Computed values

[r²SCAN] LaPtZr (space group P4/nmm), Hᵢ center: binding energy (BE) of one additional H atom = 0.46 eV, ΔV on adding one H atom = 2.2 Å^3, M_tot(host cell + one H atom) − M_tot(host cell) = 0.00 μ_B
[r²SCAN] Ge₄Mo₃Si₂ (space group I4/mmm), Hᵢ center: binding energy (BE) of one additional H atom = -1.22 eV, ΔV on adding one H atom = 4.0 Å^3, M_tot(host cell + one H atom) − M_tot(host cell) = 0.00 μ_B